B2 RuAl [Pm-3m]
functional: rev-vdW-DF2
density of states within about 0.2 eV of the Fermi level: 0.801 states/eV per atom
mean Fermi velocity: 5.532 10⁵ m/s